Simulation summary

Ga3O3(AsO4) [R3m, no. 160] | DFT-r2SCAN | absolute value of eQV_zz/h at the arsenic nucleus: 61.2 MHz | position of the highest-frequency peak in the arsenic NQR spectrum: 30.6 MHz
La2ScRh4P3 [P-4m2, no. 115] | DFT-r2SCAN | absolute value of eQV_zz/h at the scandium nucleus: 10.9 MHz | position of the highest-frequency peak in the scandium NQR spectrum: 2.33 MHz